## monoclinic HfO2 (P21/c), Ti on Hf's site next to Zr on Hf's site, charge -1, spin 1/2, about C1 symmetry, nucleus: O with 1 Ti at 2.03 Å, 1 Zr at 2.03 Å and 1 Hf at 2.09 Å, 2.03 Å from the atom with the most spin
HSE results
¹⁷O A_iso: 4.49 MHz
¹⁷O dipolar hyperfine coupling T (A∥ = a_iso + 2T): -1.76 MHz
quadrupolar coupling constant χ of oxygen-17: -1.11 MHz
ηQ: 0.66
N↑ − N↓ in the atom's Voronoi cell: 0.013 electrons
s contribution to the site's PAW-sphere spin magnetisation: -0.001 electrons

## alpha-Al2O3, Ta_i center, charge +2, spin 1/2, about Ci symmetry, nucleus: O with 4 Al at 1.88 to 2.20 Å and 1 Ta at 2.11 Å, 2.11 Å from the atom with the most spin, mean of 2 alike
DD-PBE0 on HSE06 geometries results
remark: this charge is never the stable one
¹⁷O A_iso: 0.92 MHz
¹⁷O dipolar hyperfine coupling T (A∥ = a_iso + 2T): -5.58 MHz
N↑ − N↓ in the atom's Voronoi cell: 0.055 electrons

## m-ZrO2, Co_Zr center, charge +2, spin 5/2, about C1 symmetry, nucleus: O with 1 Co at 1.99 Å and 3 Zr at 2.22 to 2.67 Å, 1.99 Å from the atom with the most spin
HSE results
remark: a lower, rearranged state exists; the ground state is unsure
¹⁷O A_iso: -7.31 MHz
¹⁷O dipolar hyperfine coupling T (A∥ = a_iso + 2T): -3.36 MHz
quadrupolar coupling constant χ of oxygen-17: -4.28 MHz
ηQ: 0.60
N↑ − N↓ in the atom's Voronoi cell: 0.088 electrons
s contribution to the site's PAW-sphere spin magnetisation: 0.005 electrons